* ordered Sr0.5Ca0.5La [R3m, #160]: r²SCAN ε_2^inter(3 eV) 5.5, ε_2^inter(5 eV) 2.0
* KReCl6 [F-43m]: r2SCAN+rVV10 ε_2^inter(0.5 eV) 0.20, ε_2^inter(0.75 eV) 0.01, ε_2^inter(1 eV) 0.00, ε_2^inter(1.25 eV) 0.09, ε_2^inter(1.5 eV) 0.16, ε_2^inter(2 eV) 0.63
* calcium lanthanum ruthenium carbide CaLa2RuC4 [C2/m, #12]: r²SCAN ε_2^inter(0.5 eV) 38, ε_2^inter(0.75 eV) 30, ε_2^inter(1 eV) 20, ε_2^inter(1.25 eV) 17, ε_2^inter(1.5 eV) 15, ε_2^inter(2 eV) 12
* ordered Ta0.8Nb0.2 [I4/m, #87]: r²SCAN ε_2^inter(3 eV) 16, ε_2^inter(5 eV) 17
* FeNi intermetallic [C2/m, #12]: r²SCAN ε_2^inter(0.5 eV) 32, ε_2^inter(0.75 eV) 25, ε_2^inter(1 eV) 25, ε_2^inter(1.25 eV) 20, ε_2^inter(1.5 eV) 25, ε_2^inter(2 eV) 23
* Cr2FeNi [Pmmm]: r²SCAN ε_2^inter(0.5 eV) 19, ε_2^inter(0.75 eV) 24, ε_2^inter(1 eV) 29, ε_2^inter(1.25 eV) 35, ε_2^inter(1.5 eV) 37, ε_2^inter(2 eV) 36
* RuCuZnAl [Pmmm]: r²SCAN ε_2^inter(3 eV) 12, ε_2^inter(5 eV) 7.3
* ScNi4Ga8 intermetallic [I4/mmm, #139]: r²SCAN ε_2^inter(0.5 eV) 57, ε_2^inter(0.75 eV) 41, ε_2^inter(1 eV) 40, ε_2^inter(1.25 eV) 32, ε_2^inter(1.5 eV) 26, ε_2^inter(2 eV) 18
* lanthanum rhodium platinum telluride La4RhPtTe2 [P2/m, #10]: r2SCAN+rVV10 ε_2^inter(3 eV) 12, ε_2^inter(5 eV) 8.5
* scandium platinum gallium germanide ScPtGaGe [Amm2, #38]: r²SCAN ε_2^inter(0.5 eV) 38, ε_2^inter(0.75 eV) 27, ε_2^inter(1 eV) 25, ε_2^inter(1.25 eV) 31, ε_2^inter(1.5 eV) 29, ε_2^inter(2 eV) 23
* Sc5IrGa2 intermetallic [I4/mcm, #140]: r²SCAN ε_2^inter(3 eV) 11, ε_2^inter(5 eV) 7.6
* Zr6NiBi2 intermetallic [P-62m, #189]: r²SCAN ε_2^inter(3 eV) 14, ε_2^inter(5 eV) 10
* silver cadmium antimonide AgCdSb [F-43m, #216]: r2SCAN+rVV10 ε_2^inter(3 eV) 15, ε_2^inter(5 eV) 4.5
* ordered Cu3In0.5Al0.5 [Pmm2, #25]: r²SCAN ε_2^inter(3 eV) 12, ε_2^inter(5 eV) 6.3
* Al2CoIr2NiV2 [P-4m2, #115]: r²SCAN ε_2^inter(3 eV) 28, ε_2^inter(5 eV) 8.8
* ScPd2Zn [I4/mmm]: r²SCAN ε_2^inter(0.5 eV) 17, ε_2^inter(0.75 eV) 21, ε_2^inter(1 eV) 31, ε_2^inter(1.25 eV) 32, ε_2^inter(1.5 eV) 21, ε_2^inter(2 eV) 17
* Fe2IrAl intermetallic [F-43m, #216]: r²SCAN ε_2^inter(0.5 eV) 33, ε_2^inter(0.75 eV) 23, ε_2^inter(1 eV) 16, ε_2^inter(1.25 eV) 16, ε_2^inter(1.5 eV) 19, ε_2^inter(2 eV) 29
* La3Pt4Zn7 [C2/m]: r²SCAN ε_2^inter(0.5 eV) 100, ε_2^inter(0.75 eV) 58, ε_2^inter(1 eV) 41, ε_2^inter(1.25 eV) 31, ε_2^inter(1.5 eV) 25, ε_2^inter(2 eV) 18
* C2NO3Y6 [C2/m, #12]: r²SCAN ε_2^inter(0.5 eV) 1.1, ε_2^inter(0.75 eV) 0.31, ε_2^inter(1 eV) 0.13, ε_2^inter(1.25 eV) 0.12, ε_2^inter(1.5 eV) 1.0, ε_2^inter(2 eV) 3.6
* LaNiRhGa2 intermetallic [P4/nmm, #129]: r²SCAN ε_2^inter(0.5 eV) 72, ε_2^inter(0.75 eV) 54, ε_2^inter(1 eV) 42, ε_2^inter(1.25 eV) 30, ε_2^inter(1.5 eV) 24, ε_2^inter(2 eV) 21
* ordered Hf0.5Zr0.5CuGa [P-6m2, #187]: r²SCAN ε_2^inter(0.5 eV) 17, ε_2^inter(0.75 eV) 39, ε_2^inter(1 eV) 24, ε_2^inter(1.25 eV) 31, ε_2^inter(1.5 eV) 34, ε_2^inter(2 eV) 19
* HfTiCu4Al2 [P4/mmm]: r²SCAN ε_2^inter(3 eV) 11, ε_2^inter(5 eV) 13
* lutetium nickel boride LuNi4B [P6/mmm, #191]: r²SCAN ε_2^inter(3 eV) 11, ε_2^inter(5 eV) 8.2
* ordered Hf0.75Zr0.25Sb0.5P0.5 [P3m1, #156]: r²SCAN ε_2^inter(0.5 eV) 56, ε_2^inter(0.75 eV) 42, ε_2^inter(1 eV) 33, ε_2^inter(1.25 eV) 28, ε_2^inter(1.5 eV) 24, ε_2^inter(2 eV) 13